First-principles data

1. gaseous AlMe2(iBu), name: isobutyldimethylaluminium: ωB97M-V//ωB97X-D3(BJ) change in the cation's energy on relaxing from the neutral's geometry -0.90 eV
2. the gas-phase dissociative ionization e⁻ + GeMe(NMe2) → GeMe⁺ + NMe2 + 2 e⁻: r²SCAN-D4//ωB97X-D3(BJ) (remark: not checked against measurements) thermochemical threshold energy at 0 K 10.25 eV
3. ZnInGaO4 (R3m), Nb substitutional on In, orientationally averaged, ordered configuration, 1×10²⁰ cm⁻³ defects in the +2 charge state, without scattering by free carriers: HSE06 (partly with r²SCAN force constants) + T-matrix and Boltzmann transport (remark: the same calculation in r2SCAN missed its lab check on dopants that give free carriers; the defect's scattering is probably a little low; the change in the bonds probably reaches beyond the atoms calculated; the real, disordered material conducts heat much less well) lattice thermal conductivity at 300 K (with only the defect's force-constant change) 20.0 W/(m K)
4. the gas-phase silylation SiH2I2 + Si2H6 → SiH3SiHI2 + SiH4: transition-state theory with Eckart tunneling on ωB97M-V//ωB97X-D3(BJ) (remark: not checked against measurements) log10 of the reaction probability per collision (100 °C, high-pressure limit) -39.9, log10 of the reaction probability per collision (200 °C, high-pressure limit) -32.6, log10 of the reaction probability per collision (300 °C, high-pressure limit) -27.9, log10 of the reaction probability per collision (400 °C, high-pressure limit) -24.5